Calculated properties

According to HSE06 at r²SCAN's lattice, Al on Si's site next to a vacancy of C in 4H-SiC [P63mc] (4H polytype, charge -2, Cs symmetry) has a mean distance from Al to 3 C neighbours (for the defect's Al) of 2.068 Å.